Computed values

crystal; case; method; remark; surface energy (mean of both faces) [J/m2]; energy difference E − E_m (m: bulk monoclinic P21/c phase) [meV per cation]; magnitude of the vacuum-level offset between the two faces [eV]
free-standing (011) slab of monoclinic (P21/c) HfO2 with 10 cation layers; adsorbate-free; r²SCAN+rVV10; not checked against measurements; 2.0; 461.9; 0.00